First-principles data

According to r2SCAN+rVV10, BaCoGeO (P4/nmm, no. 129) has an energy of formation of -1.39 eV per atom.

According to r2SCAN, BaInI3 (Pnma) has an energy above competing phases of 25 meV/atom.

At the HSE06 level, Ca2TaVO6 (P21/c) shows a volume of 11.6 Å³ per atom.

At the G₀W₀@r2SCAN (with r2SCAN's spin-orbit coupling added) level, Pb₃SnO₆ (R3, no. 146) shows a calculated least direct gap by G0W0 with spin-orbit coupling of 2.50 eV and a calculated excess of the least direct gap over the band gap by G0W0 with spin-orbit coupling of 0.68 eV.

According to r2SCAN, In₂WO₆ (P321, no. 150) has a density of 7.66 g/cm³, an energy above competing phases of 4 meV/atom and a cohesive energy of 5.36 eV/atom.

According to r2SCAN+U, Hg₂Mn₃O₈ (C2/m, no. 12) has a calculated band gap of 1.59 eV.

According to PBEsol, La2PF2 (P-3m1) has an energy of formation of -2.85 eV per atom.

According to r2SCAN, CsAlSi (P4/nmm, no. 129) has a bulk modulus of 17 GPa.

According to PBEsol, La3GaHf5Se3S10 (C2/m) has a bulk modulus of 48 GPa.

According to r2SCAN+rVV10, Cs₂TiTe₃ (Cmcm, no. 63) has a bulk modulus of 18 GPa.

According to r2SCAN, WTc₂Si (P4/mmm, no. 123) has an energy of formation of -0.29 eV per atom.

At the DD-r2SCANH with spin-orbit coupling level, Bi4Ti3O12 (Pc) shows a calculated band gap of 3.78 eV. Measurements on Bi4Ti3O12 (phase not stated) find a band gap of 3.1 eV.

According to r2SCAN, La4Gd12Al16O47 (Pm) has an energy above competing phases of 24 meV/atom.

According to r2SCAN, FeCo₂Pd₆ (P3̄1m, no. 162) has a largest atomic moment of 3.41 μB, a magnetisation of 0.86 T, a size of the spin polarisation at Fermi level of 66 % and a lead of parallel spins over the best other order of 9 meV per magnetic atom.

According to r2SCAN, the (100) ZrCoGaAl₄ surface (P4/mmm, no. 123) (NSP calculation) has a surface energy of 1.68 J/m².

According to HSEsol, Ca7Ag16CdTe16 (P-3m1) has a volume of 26.4 Å³ per atom.